1. adsorbate-free Rh (111) facet, surface Rh atom (bonded to 9 Rh, and to C of the adsorbate; 0.1 Å above the adsorbate-free surface's top heavy atom) beside the adsorbed product of the step OMe* → O* + CH3* (earlier: OMe is adsorbed alone), θ = 1.01 nm⁻²: r2SCAN on r2SCAN+rVV10 geometries (remark: the product may have lower forms) Rh Bader charge (ground state) 0.06 e, q_Bader(Rh) with the core hole (hole charge included) -0.08 e
2. Rh₂Si (Pnma, orthorhombic), structure type Co₂Si, cell edges c > a > b: DFT (r2SCAN) net Bader charge of Rh on the site with 4 Si and 8 Rh nearest neighbors -0.66 e, q_Bader(Si), 9-fold Rh-coordinated site 1.05 e, net Bader charge of Rh on the site with 5 Si and 8 Rh nearest neighbors -0.39 e
3. added Rh atom in a-Zr₂Al₂O₇, in the +1 charge state, mean over the most stable site of each cell: DFT (r2SCAN) (remark: a learned potential made the glass) net Bader charge of Rh 0.48 e, total spin moment M_tot 0.0 μ_B
4. ruthenium (P6₃/mmc, hexagonal), cleavage through a sheet of Rh on Ru sites in the (0001) plane, Rh at the cleaved surface after relaxation, Rh areal density 3.95 nm⁻², i.e. 1 per 4 in-plane primitive cells, uncharged cell, interlayer spacing 2.13 Å at the cut: DFT (r2SCAN) Rh Bader charge -0.26 e, minimum Rh-Ru distance 2.614 Å, height of rhodium relative to the outermost substrate atom 0.06 Å
5. added Rh atom in a-ZrSiO₄, in the +3 charge state, mean over the most stable site of each cell: DFT (r2SCAN) (remark: a learned potential made the glass) net Bader charge of Rh 1.36 e, total spin moment M_tot 0.0 μ_B